Tb3MgCd2 [Cmmm]; phonons alone in r2SCAN, at 300 K; mean free path of electrons at 300 K in r2SCAN: 3.1 nm
Ir₂HfSi [Pnma, No. 62]; phonons alone in r2SCAN, at 300 K; mean free path of electrons at 300 K in r2SCAN: 2.6 nm